Simulation summary

DFT-r2SCAN run on Cu5In2S7 (space group C2) finished: minimum copper–sulfur bond distance d_min = 2.26 angstrom, minimum indium–sulfur bond distance d_min = 2.47 angstrom
DFT-r2SCAN run on CsRb3Bi2O5 (space group Cm) finished: minimum bismuth–oxygen bond distance d_min = 2.02 angstrom, minimum rubidium–oxygen bond distance d_min = 2.76 angstrom, minimum cesium–oxygen bond distance d_min = 3.07 angstrom
DFT-r2SCAN run on CaGaSn2 (space group I4/mmm) finished: minimum calcium–gallium bond distance d_min = 3.16 angstrom, first-neighbor distance r(Sn–Sn) = 3.16 angstrom
DFT-r2SCAN run on Mg12PdIn3 (space group P4/mmm) finished: first-neighbor distance r(Mg–Mg) = 2.92 angstrom, minimum magnesium–palladium bond distance d_min = 2.92 angstrom, minimum magnesium–indium bond distance d_min = 3.13 angstrom
DFT-r2SCAN run on Ti3IrTe6 (space group R-3) finished: minimum iridium–tellurium bond distance d_min = 2.71 angstrom, minimum titanium–tellurium bond distance d_min = 2.77 angstrom
DFT-r2SCAN run on LiNbO2F2 (space group P21/c) finished: minimum niobium–oxygen bond distance d_min = 1.81 angstrom, minimum lithium–fluorine bond distance d_min = 1.92 angstrom, minimum niobium–fluorine bond distance d_min = 2.00 angstrom
DFT-r2SCAN run on Li2Mg3Si2 (space group R3m) finished: minimum lithium–magnesium bond distance d_min = 2.65 angstrom, minimum lithium–silicon bond distance d_min = 2.67 angstrom, minimum magnesium–silicon bond distance d_min = 2.71 angstrom
DFT-r2SCAN run on Ca2Pd2Pt (space group C2/c) finished: minimum palladium–platinum bond distance d_min = 2.67 angstrom, minimum calcium–palladium bond distance d_min = 2.90 angstrom
DFT-r2SCAN run on VPd5P (space group P4/mmm) finished: minimum palladium–phosphorus bond distance d_min = 2.42 angstrom, minimum vanadium–palladium bond distance d_min = 2.76 angstrom
r2SCAN+rVV10 run on C8H4Br6 (space group P21/c) finished: minimum carbon–hydrogen bond distance d_min = 1.08 angstrom, first-neighbor distance r(C–C) = 1.38 angstrom, minimum carbon–bromine bond distance d_min = 1.95 angstrom
r2SCAN+U run on HgCoNpO6 (space group C2/c) finished: minimum cobalt–oxygen bond distance d_min = 1.89 angstrom, minimum neptunium–oxygen bond distance d_min = 1.95 angstrom, minimum mercury–oxygen bond distance d_min = 2.03 angstrom
DFT-r2SCAN run on DyPdPb (space group P-62m) finished: minimum palladium–lead bond distance d_min = 2.84 angstrom, minimum dysprosium–palladium bond distance d_min = 3.06 angstrom
DFT-r2SCAN run on Hf4C2SbP (space group P-6m2) finished: minimum hafnium–carbon bond distance d_min = 2.30 angstrom, minimum hafnium–phosphorus bond distance d_min = 2.63 angstrom, minimum hafnium–antimony bond distance d_min = 2.99 angstrom
DFT-r2SCAN run on Zr2Rh3Pd3 (space group Pmmm) finished: minimum zirconium–rhodium bond distance d_min = 2.76 angstrom, minimum rhodium–palladium bond distance d_min = 2.78 angstrom, first-neighbor distance r(Pd–Pd) = 2.79 angstrom
r2SCAN+U run on CaCoTeO6 (space group C2) finished: minimum cobalt–oxygen bond distance d_min = 1.83 angstrom, minimum tellurium–oxygen bond distance d_min = 1.91 angstrom, minimum calcium–oxygen bond distance d_min = 2.37 angstrom
DFT-r2SCAN run on Nb4InC3 (space group P63/mmc) finished: minimum niobium–carbon bond distance d_min = 2.17 angstrom, minimum niobium–indium bond distance d_min = 3.06 angstrom
DFT-r2SCAN run on SrHg2O2Cl2 (space group P21/c) finished: minimum mercury–oxygen bond distance d_min = 2.05 angstrom, minimum strontium–oxygen bond distance d_min = 2.54 angstrom, minimum strontium–chlorine bond distance d_min = 2.94 angstrom, minimum mercury–chlorine bond distance d_min = 2.99 angstrom
DFT-r2SCAN run on NaGeS2 (space group P2/m) finished: minimum germanium–sulfur bond distance d_min = 2.15 angstrom, minimum sodium–sulfur bond distance d_min = 2.81 angstrom
DFT-r2SCAN run on AgGe2SiAs4 (space group Fmm2) finished: minimum silicon–arsenic bond distance d_min = 2.36 angstrom, minimum germanium–arsenic bond distance d_min = 2.50 angstrom, minimum silver–arsenic bond distance d_min = 2.54 angstrom
r2SCAN+rVV10 run on HgPu2Br6 (space group C2/m) finished: minimum plutonium–bromine bond distance d_min = 2.88 angstrom, minimum mercury–bromine bond distance d_min = 3.48 angstrom
DFT-r2SCAN run on VZn3 (space group R-3m) finished: first-neighbor distance r(V–V) = 2.55 angstrom, first-neighbor distance r(Zn–Zn) = 2.55 angstrom
DFT-r2SCAN run on NiCu6Zn12 (space group R-3) finished: minimum nickel–zinc bond distance d_min = 2.50 angstrom, minimum copper–zinc bond distance d_min = 2.51 angstrom, minimum nickel–copper bond distance d_min = 2.51 angstrom
DFT-r2SCAN run on Ti2S3 (space group P21/m) finished: minimum titanium–sulfur bond distance d_min = 2.39 angstrom
DFT-r2SCAN run on Zr4Fe3Al16 (space group P4/mmm) finished: minimum iron–aluminum bond distance d_min = 2.29 angstrom, first-neighbor distance r(Al–Al) = 2.57 angstrom, minimum zirconium–aluminum bond distance d_min = 2.93 angstrom
r2SCAN+rVV10 run on Na3Ag5Br8 (space group R-3m) finished: minimum silver–bromine bond distance d_min = 2.87 angstrom, minimum sodium–bromine bond distance d_min = 2.92 angstrom
r2SCAN+rVV10 run on In5GaCl8 (space group F-43m) finished: minimum gallium–chlorine bond distance d_min = 2.18 angstrom, minimum indium–chlorine bond distance d_min = 2.92 angstrom
r2SCAN+rVV10 run on Ca2ErPaSb4 (space group P2/m) finished: minimum protactinium–antimony bond distance d_min = 3.03 angstrom, minimum erbium–antimony bond distance d_min = 3.07 angstrom, minimum calcium–antimony bond distance d_min = 3.17 angstrom
DFT-r2SCAN run on AgTa4S8 (space group P63/mmc) finished: minimum tantalum–sulfur bond distance d_min = 2.45 angstrom, minimum silver–sulfur bond distance d_min = 2.68 angstrom
DFT-r2SCAN run on YAu9Zn3 (space group C2/m) finished: minimum gold–zinc bond distance d_min = 2.61 angstrom, first-neighbor distance r(Zn–Zn) = 2.65 angstrom, minimum yttrium–gold bond distance d_min = 3.17 angstrom
DFT-r2SCAN run on Pd3Pt3Ga2 (space group Pmmm) finished: minimum palladium–gallium bond distance d_min = 2.74 angstrom, first-neighbor distance r(Pd–Pd) = 2.75 angstrom, minimum palladium–platinum bond distance d_min = 2.75 angstrom, minimum platinum–gallium bond distance d_min = 2.75 angstrom
r2SCAN+rVV10 run on SrSnTe3 (space group Pnma) finished: minimum tin–tellurium bond distance d_min = 2.87 angstrom, minimum strontium–tellurium bond distance d_min = 3.38 angstrom
DFT-r2SCAN run on MgScTiS4 (space group Imma) finished: minimum magnesium–sulfur bond distance d_min = 2.42 angstrom, minimum titanium–sulfur bond distance d_min = 2.50 angstrom, minimum scandium–sulfur bond distance d_min = 2.57 angstrom